First-principles data

formula	case	method	remark	result
H-covered Ge(111) with one adatom bound to each topmost Ge	etch step (*Ge)SiF3 + H2O(g) → *GeH + SiF3(OH)(g) (H2O breaking the last Si-Ge back bond), 1.25 nm² surface cell	HSE06-D3(BJ)//r²SCAN+rVV10	r2SCAN+rVV10 missed its lab check on barriers	activation energy from the adsorbed state 1.46 eV; E_TS (relative to separated reactants) 1.29 eV; E_a,rev (from adsorbed products) 2.14 eV; largest forward energy span between any two states of the reaction profile, including desorption 1.46 eV
OH-terminated SiO₂(101) (α-cristobalite, single silanols, 4.9 OH nm⁻²)	etch step (*CH2)Si(CH3)3 + HCl(g) → *CH3 + SiCl(CH3)3(g) (HCl breaking the last Si-C back bond), 1.63 nm² surface cell	r²SCAN+rVV10	this method missed its lab check on barriers	activation energy from the adsorbed state 0.93 eV; E_TS (relative to separated reactants) 0.61 eV; E_a,rev (from adsorbed products) 2.12 eV; largest forward energy span between any two states of the reaction profile, including desorption 0.93 eV
otherwise H-covered AlN(0001)-2×2 with N adatoms	reaction C2H5* + H* → C2H6(g) (recombinative desorption) at an adatom and the nearest rest atom (N-C2H5 and Al-H), 1.00 nm² cell	rev-vdW-DF2//r²SCAN+rVV10	r2SCAN+rVV10 missed its lab check on barriers; a lower path may exist	energy barrier 3.75 eV; E_a,rev (from adsorbed products) 2.29 eV
bare (1̄11) surface of monoclinic ZrO₂	etch step *ZrF + HF(g) → *ZrF-F + H (on 1 O), where F is shared with Zr (HF splitting its H-F bond; once the site has reacted with 1 HF), 1.33 nm² surface cell	r²SCAN+rVV10	not checked against measurements; a higher saddle may lie on the way; the saddle covers only a later part of the step	activation energy from the initial state 0.06 eV; E_TS relative to the separated reactants -1.49 eV; overall barrier (largest rise from any state to a later one) 0.06 eV
amorphous phase of La₂Si₂O₇	reaction La-O + NH3 → La-NH2 + H-O of one molecule with one La-O bond, one representative site: d(La–O) = 2.68 Å, attacked La neighbors 7 O, leaving O neighbors 1 Si + 3 La, ∠La–O–X = 88°, 102°, 105° from this bond	rev-vdW-DF2 on r²SCAN+rVV10 geometries	barely checked against measurements; a learned potential made the glass; other bonds change too; probably about 0.2 eV too low, to judge by coupled cluster on molecules; the search is unsure in glasses with a metal; a higher saddle may lie on the way	activation barrier ΔE‡ referenced to the molecule's most stable precursor state at the bond 0.83 eV
Si₀.₅Ge₀.₅(100) 2×1 with a single Cl bonded to each dimer atom	etch step H(g) → H (on the site's own Si), with the surface's Si-Ge parted (the first reaction of H• near the Si-Ge back bond of (*Ge)(*GeCl)(*Si)SiCl), 1.22 nm² surface cell	r²SCAN+rVV10	this method missed its lab check on barriers; another bond may react more easily; one random arrangement of the alloy; semilocal DFT tends to lower or remove radicals' barriers; the saddle may be that of another motion	activation energy from the adsorbed state 0.00 eV; E_TS relative to the separated reactants -0.07 eV; E_a,rev 1.30 eV; overall barrier (largest rise from any state to a later one) 0.00 eV
F/NH-terminated β-Si₃N₄(0001) (6.0 F/nm², 6.0 NH/nm²)	etch step (*N)SiF3 + H2O(g) → *NH + SiF3(OH)(g) (H2O breaking the last Si-N back bond; once the site has reacted with 2 HF), 1.50 nm² surface cell	r²SCAN+rVV10	this method missed its lab check on barriers	activation energy from the adsorbed state 1.41 eV; E_TS (relative to separated reactants) 0.92 eV; E_a,rev (from adsorbed products) 1.66 eV
otherwise H-passivated Ge(001)-2×1 surface	reaction SiH3Cl(g) → SiH3* + Cl* (dissociative adsorption; SiH3 goes to the Ge atom and Cl to the Sn atom) at the two atoms of one dimer (bare Ge and bare Sn), 2.56 nm² surface cell	RPBE//r²SCAN+rVV10	r2SCAN+rVV10 missed its lab check on barriers; a lower path may exist	activation energy from the adsorbed state 0.50 eV; TS energy vs. separated reactants 0.76 eV; reverse reaction barrier 1.48 eV; overall energy barrier (largest rise from any state to a later one) 0.76 eV
(0001) LaF₃	ligand transfer F* + ZrCl4 → Cl* + ZrFCl3, which hands Cl to a top La atom (originally bonded to 9 F), 1.33 nm² surface cell	RPBE//r²SCAN+rVV10	r2SCAN+rVV10 missed its lab check on barriers; a higher saddle may lie on the way; a lower path may exist	activation energy from the adsorbed state 0.27 eV; E_TS relative to the separated reactants 0.26 eV; reverse activation barrier relative to the adsorbed products 0.56 eV; effective activation energy E_a,eff (largest uphill climb from any state to a later one, desorption included) 0.27 eV
otherwise adsorbate-free GaAs(110) surface	reaction Al(CH3)2* → AlCH3* + CH3* (decomposition of an adsorbed fragment; the group's CH3 moves to a surface Ga atom that is bonded to its site, and its Al atom bonds to a surface As atom that is two bonds from its site) at two bonded surface atoms (Ga-CH3 and As-Al(CH3)2), 1.35 nm² surface cell	RPBE//r²SCAN+rVV10	r2SCAN+rVV10 missed its lab check on barriers; the surface rearranged as it relaxed	activation energy from the start of the reaction path 0.56 eV; reverse reaction barrier 0.07 eV
hydroxylated rutile SnO₂(110) (4.7 terminal OH nm⁻², 4.7 bridging OH nm⁻²)	reaction O-H* + O-SnBr3* → (O)2SnBr2* + HBr (later ligand exchange; following O-H* + SnBr4 → O-SnBr3* + HBr; the grafted Sn is bonded to one O and one OH of the surface), 1.29 nm² surface cell	r²SCAN+rVV10	this method missed its lab check on barriers; sensitive to the slab's thickness	energy barrier 1.15 eV; E_a,rev (from adsorbed products) 0.02 eV; maximum uphill energy along the full pathway through desorption, from any state to any later one 1.42 eV
(101̄0) surface of ruthenium carrying 9.8 O per nm² on the terrace	etch step *RuO + *O → RuO2(g) (the Ru is an adatom, and takes O from the terrace), 0.92 nm² surface cell	rev-vdW-DF2//r²SCAN+rVV10	not checked against measurements; another form of the site takes a further ligand with no barrier; its electronic state is in doubt; r2SCAN+rVV10's magnetism here may be an artefact	reaction barrier 0.14 eV; reverse activation barrier relative to the adsorbed products 0.39 eV
clean InAs(001) with the β2(2×4) reconstruction	reaction CCl4(g) → CCl3* + Cl* (dissociative adsorption; CCl3 goes to the As atom and Cl to the In atom) at a threefold atom at the trench's edge and the dimer atom that it bears (bare In and bare As), 2.96 nm² surface cell	HSE06-D3(BJ)//r²SCAN+rVV10	r2SCAN+rVV10 missed its lab check on barriers; its electronic state is in doubt	activation energy from the adsorbed state 0.78 eV; TS energy vs. separated reactants 0.14 eV; reverse reaction barrier 2.49 eV; overall energy barrier (largest rise from any state to a later one) 0.78 eV
otherwise H-covered Si(001)-2×1 with rebonded SB steps	reaction SbH3(g) → SbH2* + H* (dissociative adsorption) at the two atoms of the upper terrace's last dimer (bare Si and bare Si), 4.73 nm² cell	HSE06-D3(BJ)//r²SCAN+rVV10 with a ωB97M-V cluster correction	r2SCAN+rVV10 missed its lab check on barriers; a barrierless path may exist; a lower path may exist	activation energy from the adsorbed state 0.18 eV; TS energy vs. separated reactants -0.18 eV; reverse reaction barrier 2.58 eV; overall energy barrier (largest rise from any state to a later one) 0.18 eV
adsorbate-free Ir(111)	reaction TiCl4 → TiCl3* + Cl* (dissociative adsorption), 1.02 nm² surface cell	r²SCAN+rVV10	this method missed its lab check on barriers; a lower path may exist	activation energy from the adsorbed state 0.33 eV; TS energy vs. separated reactants -2.03 eV; reverse reaction barrier 0.17 eV
H:GaP(001)-2×2	reaction Mg(C5H5)2(g) + H* → MgC5H5* + C5H6(g) (exchange with a surface group; the molecule's C atom bonds to the surface group's H atom, and the rest of the molecule stays on the surface) at a surface P atom, every dimer bearing a single H, lateral cell area of 1.18 nm²	r²SCAN+rVV10	not checked against measurements	activation energy from the adsorbed state 0.73 eV; TS energy vs. separated reactants 0.00 eV; E_a,rev (from adsorbed products) 0.12 eV; maximum uphill energy along the full pathway through desorption, from any state to any later one 0.89 eV